Calculations on hole carriers in ZrSiSe (P4/nmm, No. 129) with HSE06 with spin–orbit coupling yield a highest power factor over relaxation time (300 K) of 35 ×10¹⁰ W/(m K² s), a highest power factor over relaxation time (600 K) of 77 ×10¹⁰ W/(m K² s) and a highest power factor over relaxation time (900 K) of 92 ×10¹⁰ W/(m K² s).